{"formula": "In3Ga2P5", "sg": "I-4m2", "xc": "r²SCAN", "E_form [eV atom⁻¹]": -0.4}
{"formula": "Cu2Ni2Zn4SiGe", "sg": "P2/m", "xc": "r²SCAN", "E_form [eV atom⁻¹]": -0.2}